DFT results

crystal & symmetry & system & functional & remark & result \\
\hline
(010) orthorhombic LiAlSe2 surface & Pna21 & 8.3 Å thick layer & r²SCAN & - & electron affinity χ 2.94 eV \\
MnAu4Ag & P4/mmm & (101) surface, 9.4 Å film & PBEsol & not the ground state; doubtful & average DOS within approximately ±0.2 eV of the Fermi level 0.384 states/eV per atom; electron spin polarization in an energy window around E$_F$ -21.81 % \\
monoclinic LaScNi$_2$Sn$_2$ intermetallic & C2/m, No. 12 & neutral carbon at an interstitial site, 24-atom cell & r²SCAN & - & greatest distance moved by any host atom 0.265 Å \\
orthorhombic palladium indium arsenide (Pd$_3$In$_2$As) & Cmc2$_1$, No. 36 & (100) slab, 11.6 Å film & PBEsol & doubtful: the cells may differ in a second way, such as a distortion that only some of them made, so their differences needn't come from the stated change & average DOS within approximately ±0.2 eV of the Fermi level 0.537 states/eV per atom \\